(101)-oriented alpha-cristobalite SiO2 with 4.9 Q3 Si-OH surface sites per nm², band of the bend of OH bonded to Si (mixed with the Si-O stretch of OH bonded to Si; motion of the slab's own bonds; the lower in wavenumber of 2 such; one mode per cell) at the reacting site before the step O-SiMe3* + [AlMe2(OiPr)]2 → O-Al2Me3(OiPr)2* + SiMe4 (earlier: SiMe3(NMe2) binds at O-H and loses NMe2 as HNMe2), 1.6 nm² cell by r2SCAN+rVV10 (remark: not checked against measurements) -> infrared band strength per cell for out-of-plane polarisation 0.0 km/mol
otherwise H-terminated Si(110), band of the bend of SiH bonded to Ge and two Si (2 modes per cell) at the reacting site after the step GeH4(g) → GeH3* + H* (at two bonded surface atoms (bare Ge and bare Ge)), 1.3 nm² cell by rev-vdW-DF2 (remark: not checked against measurements; the product may have lower forms) -> infrared band strength per cell for out-of-plane polarisation 1.4 km/mol
β-Si3N4(0001) (NH2: 6.0 nm⁻², NH: 6.0 nm⁻²), band of the Si-N stretch of NH bonded to Hf and Si (mixed with the rock of NH2 bonded to Si; one mode per cell) at the reacting site after the step N-H* + HfCp(NMe2)3 → N-Hf(C5H5)(NMe2)2* + HNMe2, 1.5 nm² cell by rev-vdW-DF2 (remark: not checked against measurements; the product may have lower forms) -> infrared band strength per cell for out-of-plane polarisation 25 km/mol
bare (0001)-oriented Ru, band of the symmetric W-F stretch of F bonded to W (one mode per cell) at the reacting site before the step WF4* → WF3* + F* (earlier: WF6 dissociates at its bond to F, then the fragment gives F to the face), 1.0 nm² cell by r2SCAN+rVV10 (remark: not checked against measurements) -> infrared band strength per cell for out-of-plane polarisation 62 km/mol
hydroxylated (-111)-oriented monoclinic HfO2 surface with 2.3 × 10¹⁴ terminal and 2.3 × 10¹⁴ bridging OH per cm², band of the torsion of OH bonded to Hf (mixed with the motion of the slab's own bonds; one mode per cell) at the reacting site before the step O-H* + TaCl5 → O-TaCl4* + HCl, 1.3 nm² cell by rev-vdW-DF2 (remark: not checked against measurements; less sure, as it couples to atoms that were held) -> infrared band strength per cell for out-of-plane polarisation 17 km/mol